[DFT (r2SCAN)] Sr₂Ti₂SbAsOF₂ (I4mm, #107): gap slope with pressure = 7.8 meV/GPa, computed gap slope with log volume = -0.56 eV, computed least direct gap slope with log volume = -0.53 eV, log moment slope with log volume = 1.16, hydrostatic bulk modulus = 71.5 GPa